Calculated properties

HSE06 on r²SCAN+rVV10 geometries run on substrate-free ZrO2 film with a thickness of 4 cation layers, cut parallel to the (010) plane of the polar Pca21 crystal, polar c axis, bare surfaces (remark: not checked against measurements) finished: specific surface energy (mean of both faces) = 1.7 J/m2, energy with respect to the bulk monoclinic (P21/c) phase = 784.4 meV per cation, bulk energy difference ΔE, parent phase minus monoclinic (P21/c) phase = 62.7 meV per cation, magnitude of the vacuum-level offset between the two faces = 0.00 eV
LDA run on monoclinic (P21/c) Hf0.5Zr0.5O2 with Ga on 3.12% of the cation sites and Ta on 3.12% of the cation sites, stress-free, one quasi-random Hf15Zr15GaTaO64 cell (remark: not checked against measurements) finished: minimum pseudocubic lattice parameter = 5.055 Å, second-longest pseudocubic lattice parameter = 5.143 Å, longest pseudocubic lattice constant = 5.225 Å